Calculated properties

An O atom (bonded to 1 In, 2 Ga and 1 Zn; 2.51 Å from the defect) at an O vacancy holding one H (charge -1; as H on metal; the missing O was bonded to 1 In, 1 Ga and 1 Zn; nearest metals Zn at 2.2 Å, Ga at 2.2 Å, In at 2.5 Å, Ga at 2.8 Å and Zn at 3.1 Å) in amorphous mixed oxide of indium, gallium and zinc in the atomic proportions 1:4:1 was studied in DFT-r2SCAN (remark: not checked against measurements; a learned potential made the glass; it may ionize in a larger cell; metals trap two of the electrons, and in HSE06 such forms are almost never as stable as charge +1; without the cell's charged background, about 0.2 eV higher per unit of positive charge; with the core hole its sign may differ), where its O 1s XPS binding energy shift (initial-state approximation) referenced to the mean of all O sites in the defect-free film equals 0.05 eV and its initial-state oxygen 1s core-electron binding energy minus that of the same atom without the defect equals 0.10 eV.